With r2SCAN+rVV10, we obtain for polar orthorhombic (Pca21) HfO2 with Zr on 25% of the cation sites, with the dopants filling adjacent cation planes in turn, normal to the polar phase's a axis (stress-free, Hf24Zr8O64 cell) an average dynamical charge of Zr, Born (transverse) of 5.29 e, an average dynamical charge of Hf, Born (transverse) of 5.23 e and an average dynamical charge of O, Born (transverse) of -2.62 e.
With r2SCAN+rVV10, we obtain for P21/c-ZrO2 (variable-cell relaxation to zero stress) an average dynamical charge of Zr, Born (transverse) of 5.30 e and an average dynamical charge of O, Born (transverse) of -2.65 e.